Calculated properties

| Compound | System | Method | Remark | Result |
|---|---|---|---|---|
| elementary step Al(CH$_3$)$_3$I(ads) + Cu(ads) → Al(CH$_3$)$_2$I(ads) + Cu(CH$_3$)(ads) on θ-CuAl$_2$(101) (Al/Cu termination) | - | harmonic transition-state theory on RPBE//rev-vdW-DF2 | an adsorbate has partly split; the saddle is only one stage's, and another may be higher; DFT didn't follow the whole path | common logarithm of the rate constant of the back reaction in s⁻¹ per site, at 300 °C and unit coverages 7.2 |
| dissociation of adsorbed RhF into adsorbed Rh and F on Rh(111) with 11.9 preadsorbed Zn atoms per nm² | 1.01 nm² surface supercell | harmonic transition-state theory on RPBE//rev-vdW-DF2 | the surface itself rearranges; the layer rearranges into a higher form than its reference, and a lower one may exist | common logarithm of the rate constant of the back reaction in s⁻¹ per site, at 300 °C and unit coverages 9.9 |
| reaction Ru(cymene)(tmm)* → Ru(cyclo[C(CH(CH3)2)CHCHC(CH2)CHCH])(tmm)* + H* on Ru(0001) | cymene: p-cymene, tmm: trimethylenemethane | harmonic transition-state theory on RPBE//rev-vdW-DF2 | an adsorbate's ring lies on the surface, and has nearly left its metal | common logarithm of the rate constant of the back reaction in s⁻¹ per site, at 300 °C and unit coverages -10.6 |
| the reaction CH3OH* → CH2OH* + H* on Mo(321) precovered with 9.0 CO per nm² | 1.11 nm² cell | harmonic transition-state theory on optB88-vdW//rev-vdW-DF2 | the same calculation in rev-vdW-DF2 missed its lab check on clean surfaces' barriers; the layer rearranges into a higher form than its reference, and a lower one may exist; the layer has a lower arrangement that the search missed; the search may have missed a lower arrangement of the layer | common logarithm of the rate constant of the back reaction in s⁻¹ per site, at 300 °C and unit coverages 3.6 |
| reaction CO* → C* + O* on Si-terminated NbSi2(10-12) precovered with 11.7 O per nm² | 1.53 nm² surface supercell | harmonic transition-state theory on r²SCAN+rVV10//rev-vdW-DF2 | the same calculation in rev-vdW-DF2 missed its lab check on clean surfaces' barriers; the surface itself rearranges; the layer has a lower arrangement that the search missed; may include a further rebuilding of the surface | common logarithm of the rate constant of the back reaction in s⁻¹ per site, at 300 °C and unit coverages 2.0 |
| dissociation of adsorbed SiClF$_2$ into adsorbed SiClF and F on Mo/Si-terminated tetragonal MoSi$_2$(110) | - | harmonic transition-state theory on r²SCAN+rVV10//rev-vdW-DF2 | the same calculation in rev-vdW-DF2 missed its lab check on barriers | common logarithm of the rate constant of the back reaction in s⁻¹ per site, at 300 °C and unit coverages 10.4 |
| reaction Al(CH3)2Cl2* + RuCl3* → Ru(CH3)Cl3* + Al(CH3)Cl2* on the Al/Ru-terminated RuAl(110) surface | - | harmonic transition-state theory on rev-vdW-DF2 | this method missed its lab check on barriers; close to its periodic image, so may depend on the cell's size; only an estimate, as no saddle converged | common logarithm of the rate constant of the back reaction in s⁻¹ per site, at 300 °C and unit coverages 3.7 |
| splitting of surface-bound SiH$_2$I$_2$ into adsorbed SiH$_2$I and one iodine adatom on the silicon-terminated (111) face of CoSi$_2$ precovered with 5.4 cobalt atoms per square nanometer | 1.12 nm² surface supercell | harmonic transition-state theory on RPBE//rev-vdW-DF2 | the saddle has no imaginary mode on a rigid slab; the barrier may be too low, as DFT didn't follow the whole path; an earlier saddle may be higher | common logarithm of the rate constant of the back reaction in s⁻¹ per site, at 300 °C and unit coverages -0.3; reactive sticking coefficient at 300 °C (log10) 0.0 |